{"compound": "diamond-cubic Ge", "system": "Mn_i defect, at the measured lattice, charge +2, spin 5/2, about Td symmetry, nucleus: Mn with 10 Ge at 2.57 to 2.88 Å, part of the defect and with the most spin", "method": "r2SCAN on HSE06 geometries", "remark": "not checked against measurements", "nuclear quadrupole coupling constant of ⁵⁵Mn [MHz]": 0.00}
{"compound": "NiSi2 (375) surface", "system": "CaF2 type, unreconstructed, vicinal of (111), intact Si-Ni-Si terrace layer, 2nd lowest-energy edge (PBEsol, midpoint μ), min. CN = 5 at Si, stoichiometric", "method": "DFT-PBEsol", "remark": "not checked against measurements", "vacuum work function [eV]": 4.8}
{"compound": "PtAl2", "space_group": "Fm-3m", "system": "Mg_Pt defect", "method": "DFT-r2SCAN", "remark": "not checked against measurements", "solution energy of Mg relative to bulk Mg and bulk Pt [eV]": 4.19}
{"compound": "bare Pt(111) surface", "system": "surface Pt atom (bonded to 9 Pt, and to C of the adsorbate; 0.2 Å above the adsorbate-free surface's top heavy atom) beside the adsorbed product of the step GaMe3 → GaMe2* + Me*, surface coverage 0.94 nm⁻²", "method": "r2SCAN on r2SCAN+rVV10 geometries", "remark": "the program warned about the relaxation's electronic state; the product may have lower forms", "ground-state partial charge on Pt from Bader analysis [e]": 0.07, "QTAIM charge of Pt in the presence of the core hole, including the hole's charge [e]": 0.09}
{"compound": "Si-I", "system": "pair made of an Au substitutional and an interstitial vanadium atom, charge -1, spin 3/2, about C3v symmetry, nucleus: Si with 3 Si at 2.34 to 2.35 Å, 1 Au at 2.46 Å and 1 V at 2.72 Å, 2.72 Å from the atom with the most spin, mean of 3 alike", "method": "DFT-HSE06", "remark": "sensitive to the k-mesh; the isotropic part lacks core polarization", "smallest-magnitude principal value of the ²⁹Si hyperfine tensor [MHz]": 20.8, "intermediate-magnitude principal value of the ²⁹Si hyperfine tensor [MHz]": 24.0, "²⁹Si principal hyperfine coupling constant of largest magnitude [MHz]": 28.0}
{"compound": "gas-phase ion-pair formation e⁻ + BCpMe2 → BCpMe⁺ + CH3⁻ + e⁻", "method": "PBE0-D3(BJ)//ωB97X-D3(BJ)", "remark": "not checked against measurements", "E_th (thermochemical, 0 K) [eV]": 8.45}
{"compound": "beta-Si3N4", "system": "C_Si-Ti_Si, total spin moment of 0 μB in the -2 charge state and 1 μB in the -3 charge state, with a metastable structure in the -3 charge state", "method": "DD-r2SCAN", "remark": "the spin is unsure; such values missed their lab check", "Franck–Condon energy E_FC in final charge state -2, from the ground-state geometry of initial charge state -3 [eV]": 0.76, "S (q = -2, from the q = -3 geometry)": 13, "accepting-mode phonon energy ħΩ for charge state -2, along the -2/-3 configuration coordinate [meV]": 50, "Franck–Condon energy E_FC in final charge state -3, from the ground-state geometry of initial charge state -2 [eV]": 0.76, "S (q = -3, from the q = -2 geometry)": 13, "accepting-mode phonon energy ħΩ for charge state -3, along the -2/-3 configuration coordinate [meV]": 49}
{"compound": "the reaction SiBrI3* → SiI3* + Br* on Si-terminated ZrSi2(021) (axes c < a < b)", "method": "optB88-vdW//rev-vdW-DF2", "remark": "the same calculation in rev-vdW-DF2 missed its lab check; the surface itself rearranges; only an estimate, as no saddle converged", "transition-state energy referenced to the vapour-phase reactant [eV]": -0.87}
{"compound": "N dangling bond (backed by two Si) with O in place of the N near the interface of Si3N4 on the polar faces of Al0.25Ga0.75N", "system": "1.8 Å from the N-face Al0.25Ga0.75N (000-1) interface (interface 2) into the amorphous Si3N4", "method": "DFT-r2SCAN", "remark": "one site in one model; shallow levels aren't counted", "thermodynamically stable charge state for all Fermi levels in the Al0.25Ga0.75N gap [e]": 0.00}
{"compound": "amorphous In-Ga-Zn oxide (In:Ga:Zn = 3:2:1)", "system": "Ga atom (bonded to 4 O; 3.36 Å from the defect) at interstitial H (charge -1; as H on metal; nearest metals Ga at 1.7 Å, Zn at 1.7 Å, Ga at 2.4 Å, In at 2.9 Å and In at 2.9 Å)", "method": "HSE06 on r2SCAN geometries", "remark": "such values missed their lab check; a learned potential made the glass; usually not the lowest form at this charge", "⁷¹Ga quadrupolar coupling constant C_Q [MHz]": 16.6}
{"compound": "m-HfO2(010) sandwiched by Pt(111) electrodes", "system": "O atom (bonded to 4 Hf at 2.08 to 2.30 Å; 3.8 Å from the defect's centre; 4.1 Å into the monoclinic HfO2(010) from the electrode's outer plane) at interstitial N (1.2 Å outside the electrode's outer plane) in a stack", "method": "PBEsol ΔSCF on r2SCAN geometries", "remark": "atoms' shifts narrowly missed their lab check; one small model of the interface", "E_B(O 1s, with defect) − E_B(O 1s, same atom without defect) [eV]": 0.05, "O 1s ΔBE, initial-state part (with defect minus without, same atom) [eV]": 0.07, "screening part of the defect-induced O 1s core-level shift (same atom, with vs. without the defect) [eV]": -0.02}
{"compound": "MgO", "space_group": "Fm-3m", "system": "B_Mg-Ti_Mg, charge +1, spin 1, about C1 symmetry, nucleus: Ti with 6 O at 2.08 to 2.25 Å, part of the defect and with the most spin", "method": "DFT-HSE06", "atomic spin population (Voronoi partitioning) [electrons]": 1.658, "l = 0 projected spin population in the atom's PAW sphere [electrons]": 0.010, "p contribution to the site's PAW-sphere spin magnetisation [electrons]": 0.012, "N_d↑ − N_d↓ in the atom's PAW sphere [electrons]": 1.555}